Computed values

PBE gives Ce2Cl3Br3 (space group Pm) (under uniaxial strain of -2.4% in the [010] direction) a longest Cl–neighbour distance in the first coordination sphere of 3.632 Å and a mean transverse strain ε_trans of 1.511 %.
r²SCAN gives KO3Cl (space group Pnma) a longest Cl–neighbour distance in the first coordination sphere of 1.490 Å.
PBEsol gives AgNa4Cl5 (silver sodium chloride) (space group Immm) ((001) biaxial strain, ε = -4.5%) a longest Cl–neighbour distance in the first coordination sphere of 2.800 Å and a strain component in the direction normal to (001) of 4.527 %.
PBE predicts that cesium strontium chloride (CsSrCl3) (space group P1) has a longest Cl–neighbour distance in the first coordination sphere of 2.860 Å.
PBE+D3(BJ) gives HfCl4 (space group P2/c) (+1% uniaxial strain along [100]) a longest Cl–neighbour distance in the first coordination sphere of 2.646 Å and a mean transverse strain ε_trans of -0.289 %.
PBE predicts that ZnGaS2Cl (space group P2/m) (1.5 GPa) has a longest Cl–neighbour distance in the first coordination sphere of 2.665 Å and a relative volume change of -3.696 %.
rev-vdW-DF2 gives CrAlO2Cl2 (space group Pmm2) (under uniaxial strain of -1.5% in the [010] direction) a longest Cl–neighbour distance in the first coordination sphere of 2.314 Å and a mean transverse strain ε_trans of 0.360 %.
rev-vdW-DF2 predicts that FeCl2 (space group C2/m) (-1.5% biaxial strain in the (001) plane) (remark: not the ground state) has a longest Cl–neighbour distance in the first coordination sphere of 2.444 Å and a strain component in the direction normal to (001) of 1.023 %.
PBE+D3(BJ) gives beta-rhenium tetrachloride (under uniaxial strain of -1% in the [001] direction) a longest Cl–neighbour distance in the first coordination sphere of 2.465 Å and a mean transverse strain ε_trans of 0.259 %.
rVV10 predicts that CdNiCl4 (cadmium nickel chloride) (space group C2/m) (under uniaxial strain of -2.4% in the [010] direction) has a longest Cl–neighbour distance in the first coordination sphere of 2.672 Å and a mean transverse strain ε_trans of 0.687 %.
PBEsol gives Au4N3Cl3 (space group C2) (under uniaxial strain of +1% in the [010] direction) a longest Cl–neighbour distance in the first coordination sphere of 2.504 Å.
PBEsol predicts that La3Ga2Al2Cl (lanthanum gallium aluminum chloride) (space group Cm) (under uniaxial strain of +1.6% in the [010] direction) has a longest Cl–neighbour distance in the first coordination sphere of 3.122 Å and a mean transverse strain ε_trans of -0.362 %.
PBE predicts that orthorhombic CaCl2 (space group Pnnm) (+2.4% biaxial strain in the (010) plane) has a longest Cl–neighbour distance in the first coordination sphere of 2.784 Å and a strain component in the direction normal to (010) of -3.643 %.
PBE predicts that Li3AgCl3Br (space group I4mm) (under uniaxial strain of -1% in the [110] direction) (remark: doubtful) has a longest Cl–neighbour distance in the first coordination sphere of 2.942 Å.
r²SCAN gives BaSrF2Cl2 (space group Imma) (under uniaxial strain of +0.75% in the [001] direction) a longest Cl–neighbour distance in the first coordination sphere of 3.671 Å and a mean transverse strain ε_trans of -0.255 %.
PBE gives Rb2FCl (space group Pma2) (-1% uniaxial strain along [100]) a longest Cl–neighbour distance in the first coordination sphere of 3.321 Å and a mean transverse strain ε_trans of 0.203 %.